{"compound": "alpha-Si3N4", "space_group": "P31c", "system": "Fe on Si's site, on the 6c site with 4 N neighbours at a mean 1.74 Å, with the pure elements as reservoirs", "method": "hybrid DFT (HSE06)", "remark": "a hybrid suits this metal reservoir poorly; not checked against measurements", "formation energy with Fermi level in mid gap [eV]": 2.85, "most stable charge with Fermi level in mid gap [e]": -1, "formation energy with Fermi level at valence band top (charge +1) [eV]": 4.76, "formation energy with Fermi level at valence band top (charge 0) [eV]": 4.83, "formation energy with Fermi level at valence band top (charge -1) [eV]": 5.92, "formation energy with Fermi level at valence band top (charge -2) [eV]": 9.90}
{"compound": "HfZrO4", "space_group": "P-1", "system": "Au on Zr's site, an ordered alloy, with the pure elements as reservoirs", "method": "hybrid DFT (HSE06)", "remark": "a hybrid suits this metal reservoir poorly; not checked against measurements", "formation energy with Fermi level in mid gap [eV]": 11.75, "most stable charge with Fermi level in mid gap [e]": -1, "formation energy with Fermi level at valence band top (charge +1) [eV]": 11.73, "formation energy with Fermi level at valence band top (charge -1) [eV]": 14.48, "formation energy with Fermi level at valence band top (charge -2) [eV]": 17.86, "formation energy with Fermi level at valence band top (charge -3) [eV]": 21.66}